bare Mo(110) slab, surface Mo atom (bonded to 10 Mo, and to C of the adsorbate; level with the adsorbate-free surface's top heavy atom) beside intact adsorbed CF3COOH, surface coverage 0.89 nm⁻² | r²SCAN ΔSCF on r²SCAN+rVV10 geometries (remark: its lab check passed, but had no case like this) | molybdenum 3d5/2 electron binding energy below the Fermi level after calibration against a single experimental peak 227.59 eV | molybdenum 3d5/2 core-electron binding energy shift (ΔCEBE) from the same level in the substrate -0.31 eV | Mo 3d5/2 CLS in the initial-state approximation, relative to the substrate peak -0.19 eV | final-state contribution to the Mo 3d5/2 core-level shift relative to the substrate peak -0.12 eV